Simulation summary

* self-trapped holes (a peroxide at charge +2) in amorphous Ga-Zn oxide (Ga:Zn = 1:1), on atoms within a few Å of an O site at the top of the valence band, originally bonded to Ga at 1.85 Å, Zn at 1.92 Å, Zn at 2.04 Å: HSE06 (relaxed in HSE06) (remark: a learned potential made the glass; not checked against measurements, and a related check on crystals missed; one site in one model; a lower form of another sort isn't counted) U_eff -1.02 eV
* wurtzite ZnO (P63mc), Cu on Zn's site next to N on O's site, charge -1, spin 1/2, about C3v symmetry, nucleus: Zn with 1 N at 1.92 Å and 3 O at 2.01 to 2.03 Å, 3.09 Å from the atom with the most spin, mean of 3 alike: HSE06 (remark: the isotropic part lacks core polarization) isotropic hyperfine coupling constant of ⁶⁷Zn -5.46 MHz, ⁶⁷Zn anisotropic hyperfine constant b (A∥ = a + 2b) -0.79 MHz